LDA on r2SCAN+rVV10 geometries predicts that a vacuum-separated ZrO2 (-111) slab containing 6 cation layers and constructed from the monoclinic structure (space group P21/c) (bare, defects per 44 Å²: 2 Dy on Zr and 1 V_O, dopant position: middle layers) (remark: not checked against measurements) has a doping energy per Dy atom, bixbyite Dy2O3 source and m-ZrO2 sink of 0.606 eV per Dy and a doping-induced change in vacuum-level offset (absolute value) of 0.35 eV.